crystal  symmetry  case  theory  remark  result
Mg3Y3ZnSi2  P-62m  -  DFT (PBEsol)  -  volume 21.0 Å³/atom
Pd2Ga2Al  P-3m1  -  PET-OMat-S (machine-learned potential)  without LO-TO splitting  highest zone-center phonon frequency 282 cm-1
ordered In0.25Ga0.75P0.75As0.25  Cm  -  DFT (LDA)  -  calculated widest gap near the Fermi level 0.830 eV; calculated gap between filled and empty levels 0.830 eV
ordered Hf0.5Ti2.5NbN4  I4/mmm  -  HSE12s  -  density of states within about 0.4 eV of the Fermi level 0.352 states/eV per atom
Rb2ScAgF6  R-3  Mn(Sc), 1 out of 4  PBEsol+DMFT  -  largest lasting moment of a d shell in the paramagnet 4.797 μB; largest instantaneous moment of a d shell 4.817 μB
ordered Cd0.75Hg0.25S  Amm2  -  PBEsol+D3  -  calculated band gap 0.50 eV
ruthenium monoboride  Immm  (010) face, t_film = 9.8 Å  r²SCAN+SOC  -  surface energy 3.21 J/m2
CsCo2P2  I4/mmm  -  hybrid DFT (HSE06)  doubtful: it includes the strain energy of another functional's geometry  formation energy -0.35 eV/atom